DFT results

Compound  Space group  Case  Method  Total magnetic moment per atom [μB per atom]
manganese nickel germanide MnNiGe  P6$_{3}$/mmc  udud magnetic order  rVV10  0.00